Calculated properties

Within HSE06, MgSSe2Zn2 (I-4m2) (+2% isotropic strain within the (100) plane) is found to have a calculated E_gap of 2.80 eV.